* CH3OH* → CH2OH* + H* on ethylbenzene-precovered Ru(0001) (1.3 molecules/nm²), 1.59 nm² cell, PhEt: ethylbenzene: harmonic transition-state theory on r2SCAN+rVV10//rev-vdW-DF2 (remark: the same calculation in rev-vdW-DF2 missed its lab check on clean surfaces' barriers; any barrier to entering the layer is left out) log10 of the reaction probability per collision from the gas (300 °C, if the layer doesn't block it) -3.0
* bond-breaking step MoOCl4* → MoOCl3* + Cl* on oxygen-precovered molybdenum (110), 10.7 O nm⁻², 1.12 nm² surface supercell: harmonic transition-state theory on rev-vdW-DF2 (remark: this method missed its lab check on clean surfaces' barriers; the layer has a lower arrangement that the search missed; the barrier may be far too high, as the path may not begin at the reactant's lowest pose; the layer rearranges into a higher form than its reference, and a lower one may exist; a lower path, on which other bonds change too, may exist; may be too fast, as any rise to the separated fragments isn't counted) log10 of the reaction probability per collision from the gas (300 °C, if the layer doesn't block it) 0.0